First-principles data

Zr3MoN5 in P21/m
functional: DFT-HSE06
formation enthalpy: -1.4 eV atom⁻¹

Ir9Te2 in P-31m, no spin
functional: DFT-r2SCAN
formation enthalpy: 0.1 eV atom⁻¹